Computed values

Hf$_2$TaSe$_6$ (R-3), ε$_{biax}$ = +1.6% in the (0001) plane, all other strains zero
functional: HSE06+D3(BJ)
electronic DOS in a window of about ±0.2 eV centered on the Fermi energy: 0.341 states/eV per atom

La$_2$Cu$_2$AlGa$_5$ (Amm2)
functional: vdW-DF3-opt1
electronic DOS in a window of about ±0.2 eV centered on the Fermi energy: 0.365 states/eV per atom